Calculated properties

Compound & Symmetry & Case & Functional & Remark & Result \\
\hline
rocksalt lanthanum phosphide & - & substitutional Ba impurity at the La site, sublattice concentration 1/16 & PBEsol & - & substitution energy 2.08 eV \\
Sn$_2$AuNi(11-20) & P-3m1, No. 164 & 10.4-Å-thick slab & RPBE & doubtful: it includes the strain energy of another functional's geometry & surface energy 0.68 J/m² \\
MnP-type PtGe & Pnma & (001) surface, 15.2 Å film & r2SCAN & - & surface energy 1.23 J/m² \\
Cr$_2$NiFeO$_8$ & - & two-dimensional structure & PBEsol & - & density of states within about 0.4 eV of the Fermi level 0.657 states/eV per atom; spin polarisation near the Fermi level 19.11 %; energy of mixing from NiCrO4 and FeCrO4 as such sheets -7.039 meV/atom \\
PdCo5NiAgIn4 & Pmm2 & - & PBE & doubtful: the cell and its end members may not have kept one structure & energy of mixing from PdNi6AgIn4 and PdCo6AgIn4 in the Pmm2 structure 8.993 meV/atom \\
Sn$_3$Ge$_4$Si$_5$ & P3m1, No. 156 & neutral vacancy on the Si sublattice (site 2 of 5), 36-atom simulation cell & PBE & - & calculated gap between filled and empty levels 0.000 eV \\
Ta$_2$HfGe$_2$Si$_4$ & C222, No. 21 & - & PET-OMat-S (machine-learned potential) & - & formation energy -0.39 eV per atom \\
ZrTiSi2 & - & (100) film, about 8 Å thick (on the ordered crystal's own axes) & MS2 & - & work function 3.68 eV \\
TiTl$_2$F$_6$ & P-3m1, No. 164 & - & PBE & - & elastic constant C44 4.45 GPa; Poisson's ratio (Hill average) 0.380; longitudinal speed of sound in a polycrystal 2.318 km/s; transverse speed of sound in a polycrystal 1.020 km/s; elastic Debye temperature 132.4 K \\
MnO & R-3m & neutral Mn vacancy, 28-atom cell & PBEsol & - & mean outward shift of the defect site's first shell of neighbours 0.248 Å; largest shift of a host atom 0.267 Å \\
Sc$_2$YN$_3$ & P-3m1, No. 164 & - & PBE & doubtful: it includes the strain energy of another functional's geometry & formation energy -1.88 eV per atom \\
VTiSi$_4$(110) & F222, No. 22 & 8.1-Å-thick slab & PBEsol & - & surface energy 2.61 J/m² \\